With GGA-PBEsol, we obtain for SrZrO2Te (P4/mmm) an electron effective mass of 0.27 m_0.
With RPBE, we obtain for Li$_{4}$SrSe$_{2}$I$_{2}$ (P4/mmm) (-1% [110] uniaxial strain) an electron effective mass of 0.54 m_0.
With LAK, we obtain for SrSc$_{2}$TiO$_{6}$ (R32) an electron effective mass of 1.18 m_0.
With LDA, we obtain for GeBi$_{2}$Sb$_{2}$Te$_{7}$ (P3m1) (remark: doubtful: the gap is so narrow that the bands may be inverted) an electron effective mass of 0.11 m_0.